DFT-r2SCAN gives La3CuAg3 [Imm2] (remark: metallic, and in good metals electrons carry most of the heat) a K/μ of 4.19, a longitudinal sound velocity v<sub>L</sub> of 3.09 km s⁻¹, a S-wave velocity V<sub>S</sub> of 1.31 km s⁻¹, a mean sound speed of 1.49 km s⁻¹, a Debye temperature T<sub>D</sub> of 149 K and a minimum lattice thermal conductivity of 0.36 W/(m·K).
r²SCAN+rVV10 gives NaSnSbTe<sub>3</sub> [P3m1, trigonal] an average Bader charge of Na of 0.84 e, an average Bader charge of Sn of 0.71 e, an average Bader charge of Sb of 0.67 e and an average Bader charge of Te of -0.74 e.
DFT-r2SCAN gives Ti<sub>6</sub>BBi<sub>2</sub> [P-62m, hexagonal] a V/N of 18 Å^3/atom.
DFT-r2SCAN predicts that YMg<sub>5</sub>Rh [Cmcm, orthorhombic] has a D(E<sub>F</sub>) of 0.41 per eV per atom.
r²SCAN+rVV10 gives C12H10Cl2N4Zn [C2/c] a K/μ of 4.35, a longitudinal sound velocity v<sub>L</sub> of 3.75 km s⁻¹, a S-wave velocity V<sub>S</sub> of 1.57 km s⁻¹, a mean sound speed of 1.78 km s⁻¹, a Debye temperature T<sub>D</sub> of 236 K and a minimum lattice thermal conductivity of 0.76 W/(m·K).
DFT-r2SCAN gives Pd9ZnSb2 [P4/mmm] a Fermi-level density of states g(E<sub>F</sub>) in the presence of SOC of 0.30 per eV per atom.
DFT-r2SCAN gives ZnWO<sub>3</sub>F<sub>2</sub> [Cmcm, orthorhombic] an average QTAIM atomic volume of Zn of 9.3 Å³, an average QTAIM atomic volume of W of 8.9 Å³, an average QTAIM atomic volume of O of 14.8 Å³ and an average QTAIM atomic volume of F of 12.8 Å³.
DFT-r2SCAN gives Sc<sub>3</sub>PdSi<sub>2</sub> [Pnma, orthorhombic] a ΔH<sub>f</sub> of -0.8 eV atom⁻¹.